Computed values

Compound, Space group, Case, Method, Remark, Result
amorphous InGaZnO4, -, "O atom (bonded to 1 In, 1 Ga and 2 Zn; 2.88 Å from the defect) at an O vacancy holding one H (charge +1; as H on metal; the missing O was bonded to 1 In, 2 Ga and 1 Zn; nearest metals Ga at 1.9 Å, Zn at 2.1 Å, In at 2.3 Å, Ga at 2.5 Å and Ga at 2.9 Å)", LAK on r2SCAN geometries, such values missed their lab check; a learned potential made the glass, quadrupole coupling C_Q of ¹⁷O 2.59 MHz
amorphous Ga-Zn oxide (Ga:Zn = 2:1), -, "Ga atom (bonded to 4 O; 3.07 Å from the defect) at an O vacancy holding two H (charge +2; as one H on metal and a hydroxyl; the missing O was bonded to 3 Ga; nearest metals Ga at 1.6 Å, Ga at 2.0 Å, Ga at 2.7 Å, Ga at 3.4 Å and Ga at 3.4 Å)", HSE06 on r2SCAN geometries, such values missed their lab check; a learned potential made the glass; includes a lasting rearrangement of the glass, quadrupole coupling C_Q of ⁷¹Ga 21.5 MHz
bare Cu(111) surface, -, "band of the up-and-down vibration of H bonded to three Cu (one mode per cell) at the reacting site after the step EtSH → SEt* + H* (EtSH dissociates at a bond to H), in-plane cell area of 0.9 nm²", PBEsol, not checked against measurements; the product may have lower forms, "infrared intensity (per cell, field normal to the surface) 0.5 km/mol"
hydroxylated alpha-Al2O3 (0001) surface with 15.3 bridging OH groups per square nanometre, -, "reaction O-H* + ZrCl4 → O-ZrCl3* + HCl (first ligand exchange), A = 1.37 nm² per surface cell", r2SCAN+rVV10, -, Bader charge of the reacting H atom at the transition state 0.44 e; Bader charge of the reacting Zr atom at the transition state 2.54 e; Bader charge of the reacting Cl atom at the transition state -0.49 e
CaAg2Ge2, I4/mmm, "orientation-averaged, single crystal, diffuse surface scattering (p = 0)", r2SCAN + a Boltzmann size-effect model, not checked against measurements; its bulk resistivity comes from a calculation that missed its lab check, square-wire resistivity at 295 K (5 nm wide) 44.6 μΩ cm; square-wire resistivity at 295 K (10 nm wide) 28.2 μΩ cm; square-wire resistivity at 295 K (20 nm wide) 19.8 μΩ cm; square-wire resistivity at 295 K (50 nm wide) 14.9 μΩ cm
tetragonal (P42/nmc) Hf0.5Zr0.5O2 with La on 3.12% of the cation sites and F on 1.56% of the anion sites, -, "stress-free, one quasi-random Zr16Hf15LaO63F cell", HSE06, "not checked against measurements; the tetragonal cell is distorted, and is tetragonal only on average", calculated band gap (counting any defect levels) 6.0 eV
Mo, Im-3m, "adsorbed atomic H on the (110) surface, unreconstructed, with the step along [1-11], on the vicinal (5 4 -1) surface with terraces 11.5 Å wide, one H per 8.1 Å of step, with H at the step, bonded to 2 Mo of the step's edge and 1 Mo of the terrace", r2SCAN+rVV10 on rescaled PBEsol geometries, not checked against measurements, energy relative to its best terrace site 0.03 eV
Cu3 cluster on Ag(111), -, "lowest-energy geometry found, no chemical reaction with the support", PBEsol, the same calculation in r2SCAN+rVV10 missed its lab check, binding energy per atom against isolated adatoms (positive if bound) 0.28 eV; energy to detach one atom as an isolated adatom 0.57 eV; energy per atom relative to the bulk metal 1.04 eV; binding energy per atom against free atoms (positive if bound) 3.04 eV